compound  symmetry  case  functional  remark  work function Φ [eV]
Au2SnSb (gold tin antimonide)  R3m  (11-20) face, 6.2 Å thick  DFT-r2SCAN  -  4.54
Hf2TaSe6  C2/m  sheet, 1 layer  rVV10  doubtful  5.05